Simulation summary

* the product complex of the gas-phase ligand exchange Rh(acac)3 + BH3 → RhH(acac)2 + BH2OC(CH3)(CHC(CH3)(O)), singlet; acac: acetylacetonate: ωB97M-V//ωB97X-D3(BJ) (remark: not checked against measurements) enthalpy at 298 K with respect to the infinitely separated reactants -158.6 kJ mol⁻¹